Computed values

| Formula | Symmetry | Method | ΔEf [eV per atom] |
|---|---|---|---|
| PtPd2Cu | Cmmm | hybrid DFT (HSE06) | -0.16 |
| Fr2LuAgI2Br4 | I4/mmm | OFR2 | -1.68 |